Task: estimate the r2SCAN+SOC result for the (001) surface plane of MgPd₂ (Pnma) (12.2 Å slab) (remark: doubtful).
Answer: density of states within about 0.2 eV of the Fermi energy 0.448 states/eV per atom

Q: What does hybrid DFT (HSE06) give for a (100)-oriented film of SrIr₂Si₂ (slab thickness of about 8 Å, surface indexed in the ordered cell)?
A: The density of states within about 0.2 eV of the Fermi energy is 0.433 states/eV per atom.

Q: What does hybrid DFT (HSE06) give for the (110) surface of MgHf4Zn5 (P4/mmm) (9.1 Å film)?
A: The density of states within about 0.2 eV of the Fermi energy is 0.521 states/eV per atom.

Task: estimate the hybrid DFT (HSE06) result for Ca₆GaAl (I4/mmm).
Answer: density of states within about 0.2 eV of the Fermi energy 0.562 states/eV per atom

Task: estimate the AM05 result for the (101) surface plane of Ni₂AuIn₂ (P4/mbm) (12.0 Å slab).
Answer: density of states within about 0.2 eV of the Fermi energy 0.615 states/eV per atom

Task: estimate the r2SCAN+D3(BJ) result for a 2D sheet of 1T-palladium diselenide (4L).
Answer: density of states within about 0.2 eV of the Fermi energy 0.377 states/eV per atom

Task: estimate the DFT (r2SCAN) result for the (101̄0) surface plane of CaVGe₃ (P6₃/mmc) (5.3 Å slab) (remark: doubtful).
Answer: density of states within about 0.2 eV of the Fermi energy 0.427 states/eV per atom

Q: What does r2SCAN+D3(BJ) give for the (101) surface plane of TaAu (P4/mmm) (11.8 Å slab)?
A: The density of states within about 0.2 eV of the Fermi energy is 0.672 states/eV per atom.